an isolated pair of neutral Sb and Re atoms, lowest electronic state found, head-on collision, by centre-of-mass energy | scalar-relativistic PBE0 (remark: not checked against measurements; lacks spin-orbit coupling, which matters here) | r$_{min}$ at 1 eV: 2.006 Å | r$_{min}$ at 3 eV: 1.919 Å | r$_{min}$ at 10 eV: 1.756 Å | r$_{min}$ at 30 eV: 1.543 Å | r$_{min}$ at 100 eV: 1.254 Å
Mn–La pair (neutral atoms, isolated), lowest-energy electronic solution found, head-on encounter, energy as E$_{CM}$ | scalar-relativistic LDA (remark: not checked against measurements) | r$_{min}$ at 1000 eV: 0.617 Å | r$_{min}$ at 3000 eV: 0.4446 Å
an isolated pair of neutral Tc and Sn atoms, lowest electronic state found, head-on collision, by centre-of-mass energy | scalar-relativistic ωB97M-V (remark: not checked against measurements) | r$_{min}$ at 1000 eV: 0.704 Å | r$_{min}$ at 3000 eV: 0.505 Å
an isolated pair of neutral Ge atoms, lowest electronic state found, head-on collision, by centre-of-mass energy | scalar-relativistic CCSD(T) (remark: not checked against measurements) | r$_{min}$ at 1 eV: 1.735 Å | r$_{min}$ at 3 eV: 1.646 Å | r$_{min}$ at 10 eV: 1.472 Å | r$_{min}$ at 30 eV: 1.257 Å | r$_{min}$ at 100 eV: 1.004 Å | r$_{min}$ at 300 eV: 0.798 Å
an isolated pair of neutral O and Tl atoms, lowest electronic state found, head-on collision, by centre-of-mass energy | scalar-relativistic LDA (remark: not checked against measurements) | r$_{min}$ at 1000 eV: 0.501 Å | r$_{min}$ at 3000 eV: 0.338 Å
an isolated pair of neutral Cd and Cs atoms, lowest electronic state found, head-on collision, by centre-of-mass energy | scalar-relativistic PBE0 (remark: not checked against measurements) | r$_{min}$ at 1000 eV: 0.735 Å | r$_{min}$ at 3000 eV: 0.529 Å
Br–Zr pair (neutral atoms, isolated), lowest-energy electronic solution found, head-on encounter, energy as E$_{CM}$ | scalar-relativistic r2SCAN (remark: not checked against measurements) | r$_{min}$ at 300 eV: 0.878 Å | r$_{min}$ at 1000 eV: 0.627 Å | r$_{min}$ at 3000 eV: 0.4493 Å
Ne–La pair (neutral atoms, isolated), lowest-energy electronic solution found, head-on encounter, energy as E$_{CM}$ | scalar-relativistic Hartree-Fock (remark: not checked against measurements) | r$_{min}$ at 1 eV: 2.290 Å | r$_{min}$ at 3 eV: 1.959 Å | r$_{min}$ at 10 eV: 1.613 Å | r$_{min}$ at 30 eV: 1.292 Å | r$_{min}$ at 100 eV: 0.979 Å | r$_{min}$ at 300 eV: 0.749 Å